Simulation summary

An O atom (bonded to 1 In, 1 Ga and 1 Zn at 1.82 to 2.11 Å) in low-density non-crystalline InGaZnO<sub>4</sub> (mass density 4.75 g/cm³) (defect-free, quenched sample 2) was studied in DFT (r2SCAN) (remark: such values missed their lab check; a learned potential made the glass), where its nuclear quadrupole coupling constant C_Q of ¹⁷O equals 5.57 MHz and its EFG asymmetry parameter η equals 0.62.